We ran DFT-LDA on the (100) surface of BiIn2Ti5 [I4/mmm, no. 139] (6.3 Å thick) and found that its density of states N(E) averaged over approximately EF ± 0.2 eV is 1.369 states/eV per atom. We ran HSE06 hybrid DFT on Pd6Ba2GeAs [R-3m, no. 166] and found that its density of states N(E) averaged over approximately EF ± 0.2 eV is 0.368 states/eV per atom.